First-principles data

Task: estimate the DFT-r2SCAN result for FeGa2Se2S2 [C2].
Answer: net magnetic moment μ 0.00 μB per atom